Computed values

Q: What does r2SCAN give for the H interstitial at Si3N4/polar Al0.25Ga0.75N interfaces (defect bound to 1 N at q = +1 and to 1 Si at q = -1, located in amorphous Si3N4 0.1 Å from interface 2 with N-polar (000-1) Al0.25Ga0.75N) (remark: one site in one model; shallow levels aren't counted)?
A: The stable charge state q at E_F = E_V (Al0.25Ga0.75N) is 1 e and the charge state with the lowest formation energy for E_F at the CBM of Al0.25Ga0.75N is -1 e.